Calculations on C54 TiSi2(001) under a thin melt-quenched Ru layer (layer of 30 atoms per nm², mean of 2 samples, 157 Å² surface cell, with a the shortest axis and c the longest) with r2SCAN (remark: a learned potential made the layer; the bare face reconstructs in this cell) yield an avg. Si-Ru bond length, deposit–substrate of 2.52 Å and an avg. Ti-Ru bond length, deposit–substrate of 2.64 Å.